Calculated properties

an extra La atom in amorphous Ru72B28, relaxed from the largest voids, mean over sites | PBEsol on r2SCAN geometries (remark: not checked against measurements; a learned potential made the glass; some hops end in hardly any well; other atoms move most in some hops) | saddle-point solution energy of the lowest-barrier hop vs. bulk La 3.68 eV
Ti5Si3 (titanium silicide) (P6_3/mcm), migration of the helium interstitial, highest saddle point along the three-dimensional migration path, He adjacent to 1 Ti and 2 Si | r²SCAN | lower He vibrational frequency ħω normal to the jump path in a rigid host lattice 97 meV | vibrational quantum of He for the higher of two modes orthogonal to the reaction coordinate (rigid host) 109 meV
α-cristobalite SiO2(101) with 4.9 single silanols per nm², reaction O-SiHMe2* + O3 → O-SiHMe(OOOMe)* (oxidant's insertion; following O-H* + SiH2Me2 → O-SiHMe2* + H2; the grafted Si is bonded to one O of the surface), 1.63 nm² cell | r2SCAN+rVV10 | zero-point vibrational energy (ZPVE) correction to the adsorption energy of the reactant before it reacts 0.03 eV
4H-SiC, substitutional phosphorus on the silicon site adjacent to substitutional vanadium on the silicon site, lowest-energy structure taken separately for each charge | HSE06 (remark: the pair may not be bound; not checked against measurements) | change in charged-state formation energy at EF = VBM, q = +2, hydrostatic ΔV/V = -1.5% -13 meV | change in charged-state formation energy at EF = VBM, q = +2, hydrostatic ΔV/V = +1.5% 12 meV | E_form(ε_biax = -2%) − E_form(ε_biax = 0), (001) plane, q = +2, EF = EV 189 meV | E_form(ε_biax = +2%) − E_form(ε_biax = 0), (001) plane, q = +2, EF = EV 119 meV | change in defect formation energy at -1% strain under uniaxial stress along [100] for charge state +2, most favorable orientation, Fermi level at the VBM 129 meV | change in defect formation energy at +1% strain under uniaxial stress along [100] for charge state +2, most favorable orientation, Fermi level at the VBM 43 meV
amorphous Al2O3 surface at a coverage of 7.2 OH per nm², C atom (in C11H24N3Zr; bonded to H, 2 C and Zr; one of 5 alike) of reacted ZrCp(NMe2)3 (turned into C11H24N3Zr (with H from the slab, on O)), adsorbed at an areal density of 0.45/nm² | PBEsol ΔSCF on r2SCAN+rVV10 geometries (remark: its lab check passed, but had no case like this; one small patch, and a learned potential made the glass; the surface is metastable, as it has a lower form; other products may be lower) | BE(C 1s) relative to E_vac of the surface prior to adsorption (single-line experimental calibration) 290.37 eV
aqueous cleavage of the Sn-O bond of Sn(CH3)(OH)2-OSn(OH)2CH3 (a cluster model of a tin-oxo resist) by oxalic acid, pathway with the entering group first bound to the metal, at 1 M etchant with 3 more explicit waters | ωB97M-V/SMD//B3LYP-D4 (remark: this method missed its lab check; the vibrations don't confirm a saddle; includes the metal's uptake of water; the metal may hold too few waters; forms with a further bridge, which can be much lower, were left out) | Gibbs energy at 25 °C of the second transition state, where the tin–oxygen bond forms, referenced to infinitely separated reactants -40.3 kJ mol⁻¹
formation of SiH3* and H* from SiH4* on the Co/Si-terminated CoSi(100) slab with CH2CHCH2 preadsorbed at a surface density of 3.4 nm⁻², 1.17 nm² of surface per periodic cell | harmonic transition-state theory on RPBE//rev-vdW-DF2 (remark: the layer rearranges into a higher form than its reference, and a lower one may exist) | log10 of the site-normalized backward rate constant in s⁻¹ at unit coverages, 300 °C 11.6 | common logarithm of the reaction probability per surface collision from the gas phase at 300 °C, layer blocking not included -5.8
BAs (F-43m), sheared along [001] on (110), cell otherwise free to relax | r²SCAN | minimum acoustic wave modulus ρv_min² (21% shear strain) 58.8 GPa
interface-adjacent O vacancy in the SiO2/4H-SiC(1-100) heterostructure, distance to interface 1 = 2.0 Å, in a-SiO2, Si coordination number 2 | TASK (remark: one site in one model; one charge is only metastable; the same calculation in HSE06 missed its lab check) | (+2/+1) charge transition level above the VBM of 4H-SiC -0.16 eV
P6₃mc phase of ZnO with 1.39% of its oxygen atoms replaced by sulfur (5.9×10²⁰ cm⁻³), periodic dopants in the neutral charge state, lattice vectors of the r2SCAN-relaxed undoped host, spin-orbit effects omitted | LAK on r2SCAN geometries (remark: not checked against measurements) | M_rms·V_cell for dopant scattering of electrons (q = 0.40 Å⁻¹, states 0.54 eV from Ec) 51 eV Å³
inward diffusion of N at the Nb(110) surface, 1.6 N atoms/nm², from its most stable site up to 2.15 Å deep to that 2.15 to 4.3 Å deep | BEEF-vdW on rescaled rev-vdW-DF2 geometries (remark: the same calculation in rev-vdW-DF2 missed its lab check) | energy barrier for the entire pathway, neglecting zero-point vibrational energy 1.45 eV
aqueous-phase oxidation of the germanium–silicon bond in GeH2(OH)-SiH3 (a model cluster for SiGe) using H2O2 as the oxidant along with HCl, microsolvated by 3 additional waters, 1 M etchant with its components preassociated, oxidation via a stepwise route | LC-ωPBE-D3(BJ)/SMD//B3LYP-D4 (remark: this method missed its lab check; ωB97M-V's barriers for Ge and SiGe are far above those from measured etch rates) | free energy of activation ΔG_act (25 °C, max. rise from reactants or any prior minimum) 123.2 kJ mol⁻¹ | per-bond log10 TST rate (rate in s⁻¹) for 1 M preassociated etchant at T = 25 °C -8.8
gaseous WCl5(NHtBu)⁺, doublet, cation of: (tert-butylamido)pentachlorotungsten | ωB97X-D3(BJ) (remark: the ion is at best metastable) | highest Cl Hirshfeld spin population 0.03 | NHtBu Hirshfeld spin population 0.91
V_O+2F near the interface of a-SiO2 on a-InGaZnO4 (model 2), z = 5.7 Å into amorphous SiO2, with z = 0 at interface 2 | r²SCAN (remark: one site in one model; a lower state of another sort isn't counted; not checked against measurements) | Eb relative to 2 free F atoms (positive if bound), EF at the VBM of a-InGaZnO4 8.75 eV | total binding energy with respect to 2 isolated F atoms (positive = stable), Fermi level at the middle of the a-InGaZnO4 band gap 10.26 eV | Eb relative to 2 free F atoms (positive if bound), EF at the CBM of a-InGaZnO4 11.77 eV
Si30C10O55H30 model of organosilicate glass (SiCOH) with a methyl-to-silicon ratio of 1:3, reaction Si-CH3 + HBr → Si-Br + CH4 of one molecule with one Si-CH3 bond, at the saddle point for cleavage of one 1.83 Å bond selected for a low-lying TS, attacked Si coordinated to 3 O and 1 C, departing C to 3 H and 1 Si at 110°, 110° and 112° relative to that bond | r2SCAN+rVV10 (remark: the glass is a bond-switching model) | Bader charge on the attacked Si atom 3.18 e | Bader charge of the leaving carbon -0.44 e | Bader charge of the molecule-derived Br -0.66 e | Bader charge on the transferred H atom 0.03 e
excess Na atom in non-crystalline HfAl2O5, charge state +1, averaged over cells | r²SCAN (remark: not checked against measurements; a learned potential made the glass; a lower path may be missing) | energy barrier to migrate 10 Å from the most stable site 2.29 eV
vacancy on the Ga site near the interface of Al2SiO5 and GaN (0001), 0.8 Å deep in GaN from interface 1, the Ga-polar (0001) face of GaN in contact with Al2SiO5, coordinated by 3 N and 1 O | HSE06 (remark: one site in one model; a metastable level; the defect moves or rebonds away from this site; includes a wider rearrangement of the stack; not converged with the cell's size; this method missed its lab check) | thermodynamic charge transition level ε(+3/+2) referenced to the GaN valence band maximum 1.49 eV | (+3/+2) charge transition level below the CBM of GaN 1.73 eV | (+3/+2) charge transition level above the a-Al2SiO5 VBM 2.27 eV | Ec − E(+3/+2), amorphous Al2SiO5 3.45 eV | thermodynamic charge transition level ε(+2/+1) referenced to the GaN valence band maximum 1.23 eV | (+2/+1) charge transition level below the CBM of GaN 1.98 eV
amorphous oxide of In and Ga in the atomic ratio 1:5, Ga atom (bonded to 5 O; 3.34 Å from the defect) at an O vacancy holding two H (charge +2; as one H on metal and a hydroxyl; the missing O was bonded to 3 Ga; nearest metals Ga at 1.8 Å, Ga at 2.1 Å, Ga at 2.1 Å, Ga at 3.1 Å and Ga at 3.6 Å) | LAK on r2SCAN geometries (remark: such values missed their lab check; a learned potential made the glass) | ⁷¹Ga quadrupole coupling C_Q (eQV_zz/h) 24.5 MHz
Sc-doped Σ17(530)[001] symmetric tilt grain boundary in bcc Mo, substitutional at Mo site, 1.15 solute atoms/nm² | PBEsol + Landauer transport (remark: the same calculation in r2SCAN missed its lab check on pure metals' clean boundaries; may not be converged) | solute contribution to the specific grain boundary resistance 0.052 fΩ m² | AR 0.863 fΩ m² | mean electron reflection probability 51.6 % | specific Landauer conductance (per unit area) 0.5983 ×10¹⁵ S/m²
reaction of the F⁻ anion with GeH2(OH)–SnH3 (model compound for GeSn) that cleaves the Ge–Sn linkage in water, microsolvated by 3 additional H2O, c(etchant) = 1 mol/L, direct path without an adduct | LC-ωPBE-D3(BJ)/SMD//B3LYP-D4 (remark: this method missed its lab check) | common logarithm of the transition-state theory (TST) rate per bond per second in 1 molar etchant at 25 °C -10.8
oxygen-deficient layered hexagonal Zn0.67Mg0.33O (no buckling allowed) with Na at a cation fraction of 8.33% compensated by vacancies at 4.17% of the oxygen positions, no applied stress, one SQS realization with cell contents Zn28Mg16Na4O46 | r2SCAN+rVV10 | V/N_cation 22.69 Å^3 | c/a ratio 1.248
O vacancy near the interface between amorphous SiO2 and monolayer MoS2, SiO2 on top, distance to interface 1 = 2.7 Å, in a-SiO2, Si coordination number 2 | HSE06+D3(BJ) (remark: one site in one model; not converged with the cell's size; this method missed its lab check; includes rebonding) | configuration-coordinate difference ΔQ between the +2 and 0 charge states 20.6 amu^½ Å
thermal ALD of MoSi2 on Mo/Si-terminated tetragonal MoSi2(110) from MoCl4, then Si2H6, doses: 10 Pa for 2 s then 100 Pa for 10 s, with 5 s purges | a mean-field microkinetic model on optB88-vdW//rev-vdW-DF2 (worse than guessing on published processes) (remark: this model missed its lab check; no growth of MoSi2; that may be false, as this functional puts deposition too far uphill) | net growth per cycle (GPC) of Mo at 100 °C 0.00 atoms/nm² | net growth per cycle (GPC) of Si at 100 °C 0.00 atoms/nm²
bare Ir(111) substrate, ordered monolayer of the carboxylic acid C7H6O2 (R-COOH → RCOO* + ½ H2, R = phenyl), coverage 5.24 molecules nm⁻², 2 per surface cell | optB88-vdW on rev-vdW-DF2 geometries (remark: not checked against measurements; a thicker slab probably binds a little more strongly) | grafting energy per molecule from the vapour onto the ungrafted surface (favourable when negative) -1.26 eV
gas-phase reaction Rh(CH3O)Cl2 + CH3OH → Rh(CH3O)2Cl + HCl | collision-limit rate theory on ωB97M-V//ωB97X-D3(BJ) (remark: this method missed its lab check on rates; no saddle was found, and the real rate may be far lower) | log10 of an upper limit on the rate constant (cm³ molecule⁻¹ s⁻¹) at 100 °C in the high-pressure limit -14.6 | log10 of an upper limit on the rate constant (cm³ molecule⁻¹ s⁻¹) at 200 °C in the high-pressure limit -13.7 | log10 of an upper limit on the rate constant (cm³ molecule⁻¹ s⁻¹) at 300 °C in the high-pressure limit -13.1 | log10 of an upper limit on the rate constant (cm³ molecule⁻¹ s⁻¹) at 400 °C in the high-pressure limit -12.7
gaseous Co(allyl)(CO)2, name: (allyl)dicarbonylcobalt | binary-encounter-Bethe (BEB) theory on G0W0 levels//ωB97X-D3(BJ) (remark: not checked against measurements) | peak total electron-impact ionisation cross-section 18.5 Å² | peak position of the electron-impact ionization cross section 88 eV
2H-AlN, yttrium–vacancy defect pair (Y_{Al}–V_{N}), charge 0, spin 1/2, about Cs symmetry, nucleus: Al with 3 N at 1.87 to 1.92 Å, 2.93 Å from the atom with the most spin | HSE06 (remark: the isotropic part lacks core polarization) | aluminum-27 A-tensor principal value closest to zero 247 MHz | ²⁷Al principal hyperfine constant Aii (middle in magnitude) 249 MHz | largest-magnitude principal component of A(²⁷Al) 321 MHz
Mo-Al compound Mo3Al (Pm-3n), indium diffusing by the vacancy mechanism, substituting for Mo, as a complex with a vacant Mo site | r²SCAN (remark: not checked against measurements; an upper bound; activation energies built on it missed their lab check) | activation energy for migration in the [010] direction 4.12 eV | upper-bound activation energy for migration in three dimensions 4.42 eV | energy of the highest solute–vacancy exchange transition state above the lowest-energy solute–vacancy pair 2.70 eV
amorphous In-Ga-Zn oxide (In:Ga:Zn = 1:4:1), O atom (of a hydroxyl; neighbours Ga at 1.93 Å (which has 4 O), In at 2.21 Å (5 O); H at 0.974 Å; 0.97 Å from the defect) at interstitial H (charge +1; as a hydroxyl; nearest metals Ga at 2.4 Å, Ga at 2.6 Å, In at 2.6 Å, Zn at 2.8 Å and In at 3.3 Å), 1 eV broadening, energy scale calibrated to ZnO's measured peak | LAK with a full core hole on r2SCAN geometries (remark: not checked against measurements; a learned potential made the glass; includes a lasting rearrangement of the glass) | σ_peak of the O K-edge absorption (single peak) 1.45 Mb
InGaZnO4 (P2/m), Hf on In's site next to W on In's site, with its cations ordered, on the In site with 6 O neighbours at a mean 2.19 Å and the In site with 6 O neighbours at a mean 2.19 Å, net spin 1 μB at charge +3 and 2 μB at charge +2, in a metastable form at charge +3 | HISS (remark: the pair isn't bound at some charges; such values missed their lab check) | Eem^vert (e⁻ capture, initial q = +3) 0.28 eV | vertical optical transition energy for electron ionization at q = +2 2.36 eV | vertical luminescence energy for valence-band hole capture, initial defect charge +2 1.69 eV | vertical photoionisation energy for hole release from charge state +3 3.76 eV
amorphous oxide of In and Ga in the atomic ratio 1:1, O atom (bonded to 3 In; 2.53 Å from the defect) at an O vacancy holding two H (charge 0; as two H on metals; the missing O was bonded to 3 Ga; nearest metals Ga at 1.6 Å, Ga at 2.1 Å, Ga at 2.4 Å, In at 3.3 Å and Ga at 3.4 Å) | LAK on r2SCAN geometries (remark: such values missed their lab check; a learned potential made the glass; includes a lasting rearrangement of the glass) | nuclear quadrupole coupling constant C_Q of ¹⁷O 4.77 MHz
baddeleyite (ZrO2), magnesium–vacancy defect pair (Mg_{Zr}–V_{O}), charge -1, spin 1/2, on the O site with 3 Zr at a mean 2.09 Å, about C1 symmetry, nucleus: O with 3 Zr at 2.09 to 2.24 Å and 1 Mg at 2.36 Å, 4.46 Å from the atom with the most spin | HSE06 | local p-channel spin population (PAW-sphere projection) 0.015 electrons